Crystal & Space group & System & Theory & Remark & Highest phonon wavenumber at q = 0 (without LO–TO splitting) [cm-1] \\
\hline
Ni2PdCo2 & C2/m & - & SevenNet-0 (machine-learned potential) & without LO-TO splitting & 250 \\
CuGaCl4 & I-4 & - & MACE-MPA-0 (machine-learned potential) & doubtful: it relaxed to a cell whose proportions differ from the given one's by over 8%; without LO-TO splitting & 326 \\
FeMnB2 & Amm2 & - & DFT (PBEsol) & without LO-TO splitting & 772 \\
ordered In0.8Ga0.2As0.6Sb0.4 & R3m & +1.5% equibiaxial strain in (11-20), other strain components zero & PET-OMAD-S (machine-learned potential) & without LO-TO splitting & 210 \\
BaSrAuBi & F-43m & - & DFT (r2SCAN) & without LO-TO splitting & 99 \\
ordered CdSnAs0.5Sb1.5 & C2 & -1.5% uniaxial deformation along [100] & DFT (r2SCAN) & without LO-TO splitting & 210 \\
ordered In0.8Ga0.2P0.8As0.2 & I-4m2 & at p = 2 GPa & DFT (PBEsol) & without LO-TO splitting & 344 \\
ordered RbAgSe0.5Te0.5 & P-6m2 & ε_biax = -2% in the (10-10) plane & vdW-DF3-opt2 & without LO-TO splitting & 168 \\
CoCuGa2 & I-4m2 & - & PET-OMat-S (machine-learned potential) & without LO-TO splitting & 224 \\
MnHg2MgTe4 & P-4m2 & - & hybrid DFT (HSE06) & not the ground state; without LO-TO splitting & 265 \\
In4ZnP4Se & R3m & - & DFT (r2SCAN) & without LO-TO splitting & 355 \\
PtPdSr2Ge6 & Amm2 & - & DFT (PBEsol) & without LO-TO splitting & 241 \\
SnH4 & C2/c & at p = 1 GPa & rVV10 & without LO-TO splitting & 1879 \\
Ni2ZnCa2 & Immm & ε_biax = -0.8% in the (100) plane & SevenNet-l3i5 (machine-learned potential) & without LO-TO splitting & 213 \\
ordered RbCl0.25Br0.75 & Pm-3m & -1.2% uniaxial deformation along [110] & PET-MAD-S 1.6+D3(BJ) (machine-learned potential) & without LO-TO splitting & 109 \\
LaLuCo2Si2 & Imma & +1.2% uniaxial strain along [100] & DFT (PBEsol) & without LO-TO splitting & 376 \\
SrAl2Te2Se2 & Pnc2 & - & DFT (r2SCAN) & without LO-TO splitting & 409 \\
Cd5MgTe6 & C222 & sheared by +4.5% between the [010] and [001] axes & DFT (r2SCAN) & without LO-TO splitting & 249 \\
AlOsMn & P4/nmm & under uniaxial strain of +2% in the [100] direction, other dimensions fixed & DFT (r2SCAN) & without LO-TO splitting & 380 \\
CuScSe2 & P-3m1 & - & MACE-MPA-0+D3(BJ) (machine-learned potential) & without LO-TO splitting & 250 \\
Ga6InP7 & R3m & +2% equibiaxial strain in (0001), other strain components zero & DFT (PBEsol) & without LO-TO splitting & 372 \\
AsF4 & P1 & at p = 6 GPa & r2SCAN+D3(BJ) & without LO-TO splitting & 764 \\
ordered CsCl0.2I0.8 & Immm & - & DFT (r2SCAN) & without LO-TO splitting & 105 \\
Lu2Ba3O6 & I4/mmm & - & r2SCAN+D3(BJ)-ATM & without LO-TO splitting & 583 \\